Calculated properties

* amorphous InZnO_x (In/Zn = 1/5), O atom (bonded to 1 In and 3 Zn; 3.80 Å from the defect) at an O vacancy (charge 0; the missing O was bonded to 2 In and 2 Zn; nearest metals In at 1.7 Å, Zn at 1.9 Å, Zn at 2.1 Å, In at 2.9 Å and Zn at 3.2 Å): HSE06 on r2SCAN geometries (remark: such values missed their lab check; a learned potential made the glass; it may ionize in a larger cell) oxygen-17 quadrupolar coupling C_Q 2.72 MHz
* SiO₂ with an underlying Si₃N₄ layer, added O atom (bonded to 2 Si at 1.59 to 1.66 Å with an angle of 124°; 0.8 Å into the amorphous SiO2 from the interface) at interstitial O (charge -2; 0.8 Å into the amorphous SiO2 from the interface) in a stack: PBEsol ΔSCF on HSE06 geometries (remark: atoms' shifts narrowly missed their lab check; one small model of the interface; atoms move off their sites) ΔBE(O 1s) vs. the interior mean of defect-free amorphous SiO₂ -2.32 eV, ΔE_init(O 1s) relative to the mean binding energy inside defect-free a-SiO₂ -2.02 eV, final-state shift ΔE_FS(O 1s) vs. the mean line inside a-SiO₂ without the defect -0.30 eV
* amorphous phase of In-Ga-Zn-O with 3:1:2 cation stoichiometry, O atom (bonded to 1 In and 2 Ga; 3.63 Å from the defect) at two interstitial H from a split H2 (charge 0; as one H on metal and a hydroxyl; the metals nearest to either H are Zn at 1.6 Å, Zn at 1.9 Å, Ga at 2.3 Å, Zn at 2.5 Å and In at 2.7 Å): r2SCAN meta-GGA (remark: not checked against measurements; a learned potential made the glass; includes a lasting rearrangement of the glass; with the core hole its sign may differ) O 1s binding energy shift in the initial-state approximation, relative to the O mean in the pristine film 0.23 eV, defect-induced initial-state shift in the O 1s binding energy of the same atom 0.11 eV
* interstitial H atom near the interface of Al₂O₃ with Al₀.₂₅Ga₀.₇₅N(0001), amorphous Al₂O₃ side of interface 1, 5.1 Å in, Al₀.₂₅Ga₀.₇₅N Ga face (0001), bonds to 1 O when q = +1, to 2 Al when q = -1: HISS (remark: one site in one model; its depth differs with its charge; the same calculation in HSE06 missed its lab check) (+1/-1) charge transition level above the VBM of Al₀.₂₅Ga₀.₇₅N 3.72 eV
* Se-doped AlN (P63mc, 2.78% of N sites substituted, 1.3×10²¹ cm⁻³), periodic charge-neutral dopants, lattice of the undoped crystal from r2SCAN, site point group m, no spin-orbit coupling: LAK on r2SCAN geometries (remark: not checked against measurements) v_doped/v_undoped (conduction band velocity, supercell folding corrected, at the filling level for one electron per dopant) 0.91, fraction of spectral weight remaining in the unfolded conduction band at the one-electron-per-dopant filling level 72 %, site-projected CB weight on Se (at the filling level for 1 electron/dopant) 1.7 %, host CB weight on the substitution site before doping (at E_F for one electron per dopant) 0.9 %
* loss of one F atom from adsorbed CCF₃ to the Ir(100) surface, leaving CCF₂* and F*: optB88-vdW//rev-vdW-DF2 (remark: the same calculation in rev-vdW-DF2 missed its lab check) activation energy from the adsorbed reactant 1.02 eV
* additional Cl atom in a-Ta₅₀C₂₅N₂₅, ensemble average over cells, tunneling effects ignored: PBEsol + harmonic transition-state theory on rescaled r2SCAN geometries and vibrations (remark: not checked against measurements; a site's energy may be too low, if the glass itself settled; a most stable site has a host atom moved to another place, and a lower one may have been missed; mostly host atoms move at a saddle, so the prefactor is poor; the glass itself settled at a site, which makes this unsure; for H in metallic glasses such barriers are mostly above the measured ones; a learned potential made the glass; may be off by several orders of magnitude) log₁₀ D (D in m²/s) at 25 °C -82.8, log₁₀ D (D in m²/s) at 100 °C -67.6, log₁₀ D (D in m²/s) at 400 °C -40.6
* reaction Ru(Me-amd)2(CO)2* → Ru(Me-amd)(CO)2* + Me-amd* on Ru(0001) precovered with 5.0 CH3 per nm², 1.59 nm² cell, Me-amd: N,N'-dimethylacetamidinate: harmonic transition-state theory on optB88-vdW//rev-vdW-DF2 (remark: the same calculation in rev-vdW-DF2 missed its lab check on clean surfaces' barriers; DFT didn't follow the whole path; may be too fast, as any rise to the separated fragments isn't counted) log10(k_1/s⁻¹), forward step, T = 200 °C 7.6, log10(k_1/s⁻¹), forward step, T = 300 °C 8.6, log10(k_1/s⁻¹), forward step, T = 400 °C 9.3
* additional O atom in a-ZrB₂, one cell, migration-limiting saddle on the easiest endless route, neighbours B 1.49 Å, Zr 2.08 Å, Zr 2.11 Å, Zr 2.15 Å, zero-point energy not included: RPBE on rescaled r2SCAN geometries (remark: not checked against measurements; for H in metallic glasses such barriers are mostly above the measured ones; a learned potential made the glass) per-atom permeation barrier with respect to gaseous triplet O₂ -0.68 eV
* SiC (No. 186), substitutional O on the Si site at the (6,2) double Shockley stacking fault on the (0001) plane, 4H, Zhdanov sequence towards the Si face, q = 0: r2SCAN (VASP) (remark: not checked against measurements) E_seg (site nearest the SF plane vs. bulk h site, negative = bound) 0.002 eV, E_seg (lowest-energy site near the SF vs. bulk h site, negative = bound) 0.001 eV
* AlN(0001) surface with three F atoms per four surface Al atoms, surface Al atom (bonded to F and 3 N; 1.8 Å below the adsorbate-free surface's top heavy atom) beside reacted ZnEt2 (split into C2H5Zn (on F) and C2H5 (on Al)), adsorbed at a surface density of 1.00 × 10¹⁴ per cm²: r2SCAN ΔSCF on r2SCAN+rVV10 geometries (remark: its lab check passed, but had no case like this; the slab has an unscreened polarization field; the slab's own field lowers the top's lines by roughly 0.55 eV against the substrate's; its calibration, in a metal, may not carry over; other products may be lower) Al 2p3/2 binding energy (referenced to the vacuum level of the adsorbate-free surface, calibrated to one measured line) 80.01 eV
* interstitial O near the SiO₂/4H-SiC interfaces on both polar faces (model 3), SiO₂/4H-SiC interface 1 (Si face, (0001)), 5.6 Å into the 4H-SiC, bonded to 1 C and 2 Si for q = +2, to 4 Si for q = -2: r2SCAN meta-GGA (remark: one site in one model; its depth differs with its charge; the same calculation in HSE06 missed its lab check) ε(+1/0) − E_VBM, 4H-SiC 0.02 eV, ε(0/-2) − E_VBM, 4H-SiC 2.18 eV
* TiSi₂ (No. 63), tungsten at the silicon position, most stable of the symmetry-inequivalent sites, chemical-potential limits from the pure elements or the onset of spontaneous vacancies, other compounds neglected: RPBE on r2SCAN geometries (remark: not checked against measurements) solution energy of W under Ti-rich conditions, relative to bulk W 1.01 eV, solution energy of W under Si-rich conditions, relative to bulk W 1.70 eV
* W deposition on an W(110) substrate by thermal ALD with sequential exposures to WOF₄ and then B₂H₆, doses: 10 Pa for 2 s then 100 Pa for 10 s, with 5 s purges: a mean-field microkinetic model on rev-vdW-DF2 (worse than guessing on published processes) (remark: this model missed its lab check; saturation is unsure, as dense layers rebuild the surface; rests on which adsorbates are assumed to crowd each other; the film may be impure; by-products leave only because the model's crowding weakens their binding) minimum temperature of the ALD window, scanned from 50 to 400 °C 300 °C, highest temperature of the ALD window, scanned from 50 to 400 °C 400 °C
* monoclinic HfO₂ (No. 14), complex formed by the copper interstitial and aluminum at the hafnium position, charge 0, atom: O with 1 Al at 2.04 Å, 1 Cu at 2.10 Å and 2 Hf at 2.11 to 2.23 Å, 2.0 Å from the defect: r2SCAN ΔSCF (remark: such values missed their lab check) O 1s binding energy shift with respect to the corresponding site in the pristine bulk -0.02 eV, O 1s core-level binding energy shift relative to the average over O sites in the perfect crystal -0.26 eV, initial-state term of ΔE_B(O 1s) (defective minus perfect crystal, same site) 0.18 eV, final-state relaxation contribution to the O 1s BE shift from the perfect-lattice value at the same site -0.20 eV
* the third transition state in the aqueous cleavage of the Hf-O bond of HfF3-OHf(OH)3 (a cluster model of HfO2) by HF2⁻, 3 further explicit waters, etchant at 1 mol/L, a path on which the metal first binds the new group; at this point: Hf-O breaks: B3LYP-D4/C-PCM length of the Hf–O bond to the leaving group 2.805 angstrom, imaginary-mode frequency ν_i (magnitude) 102 cm⁻¹